1. Ra2Lu(BO3)2Cl (P2_1/m): r²SCAN volume 16 Å³/atom